Simulation summary

The neutral Al vacancy (site 2 of 5) in Al5GaP3As3 (P3m1) (48-atom cell) was studied in r2SCAN meta-GGA, where its avg. 1NN radial relaxation around the defect (+ outward, − inward) equals 0.033 Å and its maximum displacement of a host atom from its unrelaxed position equals 0.260 Å.

Within DFT (PBE), a (100) surface slab of CuTi (about 8 Å thick, with Ag for the outermost Cu) is found to have a calculated energy band gap of 0.0 eV.

Within DFT (PBEsol), a neutral B vacancy (site 1 of 2) in AlB3N4 (Amm2) (48-atom cell) is found to have an avg. 1NN radial relaxation around the defect (+ outward, − inward) of 0.238 Å and a maximum displacement of a host atom from its unrelaxed position of 0.273 Å.

Within DFT (PBE), a (110) film of SrHg (about 8 Å thick, with Lu for the outermost Sr) is found to have an average nearest-neighbour interatomic distance of 3.245 Å, a thickness t measured between outermost atomic centres of 5.425 Å and a distance from a substituted site to the nearest host atom in the film of 3.119 Å.

ScInAlAs3 (P3m1) was studied in r2SCAN meta-GGA, where its density of states within about 0.4 eV of the Fermi energy equals 0.227 states/eV per atom.

Within DFT (PBE), a rock-salt ZrN(110) slab (8.1 Å film) is found to have a work function φ of 2.9 eV. Measurements on ZrN (Fm-3m) find a work function of 3.9 eV.

Within PBE+D3(BJ), Se8S (P1) (remark: doubtful: the cell and its end members may not have kept one structure) is found to have a ΔE_mix vs. P3121 Se and P3121 S of 10.73 meV per atom.

VTiGe2Si2 (F222) was studied in PET-MAD-S 1.6 (machine-learned potential), where its polycrystalline shear modulus in the Voigt-Reuss-Hill approximation equals 109.5 GPa, its E_VRH equals 259.8 GPa, its Poisson's ratio (Hill) equals 0.186, its longitudinal sound velocity vl (polycrystalline) equals 6.939 km s⁻¹, its S-wave velocity of the polycrystalline material equals 4.310 km s⁻¹ and its Debye temperature derived from elastic moduli equals 585.6 K.